Calculated properties

(010)-oriented C12H10N2O4SZn surface (C2/c, #15), terminated by 2 O over S, 2 O, half a layer of H, Zn, C2H2, C2N2 and C4H2, from the bulk band edges | r2SCAN+rVV10 | electron affinity: 6.16 eV
Sr2FeReO6 (I4/m) | r²SCAN | formation energy: -2.43 eV per atom
Pb3GeO5 (P21), As on Ge's site | HSE06 | transition level above valence band (+1/-1): 2.59 eV | transition level below conduction band (+1/-1): 0.72 eV
Ge2K2O7Zr (C2/c, #15), Dy_K | r2SCAN with HSE06 band edges (remark: further charges may be stable) | emission width at 300 K (hole capture at charge 0): 0.76 eV
(100)-oriented Ca2O4Ru surface (Pbca, #61), terminated by O over O and Ca2Ru, from the bulk band edges | r²SCAN | ionization energy: 4.14 eV
CaO11P4 (Cmce, #64), Cl_O, Wyckoff position 8f (0, 0.13, 0.4) | HSE06 | transition level above valence band (+1/-1): 4.17 eV | transition level below conduction band (+1/-1): 3.24 eV
S6UZr2 (P-31m, #162) | r2SCAN+rVV10 | exfoliation energy: 16.8 meV/Å² | exfoliation energy: 70 meV/atom | layer ionisation energy: 5.46 eV
BiO8P2Y (I-4m2, #119), F_O, 8i site at (0.17, 0, 0.66), under the growth conditions most favorable for the defect | r2SCAN with HSE06 band edges (remark: further charges may be stable) | formation energy with Fermi level in mid gap: 0.96 eV
ClH2O6RbSe2Zn (P2/c, #13), O_i | HSE06 (remark: further charges may be stable) | transition level above valence band (+2/+1): 0.86 eV | transition level below conduction band (+2/+1): 5.04 eV | transition level above valence band (+1/0): 1.09 eV | transition level below conduction band (+1/0): 4.82 eV | transition level above valence band (0/-2): 2.83 eV | transition level below conduction band (0/-2): 3.08 eV
Mn2S6Ti (C2/m, #12) | r2SCAN+rVV10 | exfoliation energy: 18.9 meV/Å² | exfoliation energy: 61 meV/atom | exfoliation energy from a better stacking: 20.3 meV/Å² | layer ionisation energy: 5.96 eV
(001)-oriented CaB2O(OH)6·2H2O surface (P-1, #2), terminated by H over H, O (out of OH), H, H (out of OH) and O | r2SCAN+rVV10 | empty surface states below conduction bottom: 0.54 eV | tensile surface stress averaged over directions: 0.1 N/m
(33-1)-oriented Se2TeZn3 surface (Cc, #9), terminated by Zn2TeSe2 over Zn, from the bulk band edges | HSE06 | electron affinity: 3.67 eV